| Formula | Symmetry | Functional | Result |
|---|---|---|---|
| KGa3 intermetallic | I-4m2, #119 | r2SCAN meta-GGA | enthalpy of formation -0.23 eV atom⁻¹ |
| magnesium silicide (MgSi) | P-1, #2 | r2SCAN meta-GGA | R(450 nm) 55 %; R(550 nm) 53 %; R(633 nm) 48 %; R(650 nm) 48 % |
| FePdPtZn | I-4m2 | r2SCAN meta-GGA | resistivity–mean free path product along the worst axis 18.6 ×10⁻¹⁶ Ω m²; current spin polarization 89 % |
| barium copper arsenide (Ba2Cu3As4) | Ibam, #72 | r2SCAN meta-GGA | average volume per atom 22.2 Å³/atom |